{"compound": "α-cristobalite SiO2(101) with 4.9 single silanols per nm²", "system": "C atom (in C4H12NO3Si; bonded to 2 H, O and N) of the adsorbed product of the step O-SiMe2(NMe2)* + O3 → O-SiMe2(NMeCH2-OOOH)* (earlier: SiMe2(NMe2)2 binds at O-H and loses NMe2 as HNMe2), coverage 0.61 per nm²", "method": "PBEsol ΔSCF on r2SCAN+rVV10 geometries", "remark": "not checked against measurements; the product may have lower forms", "carbon 1s core-level shift (CLS) vs. the C atom with 3 H and one N as nearest neighbours in the free SiMe2(NMe2)2 molecule [eV]": 2.27}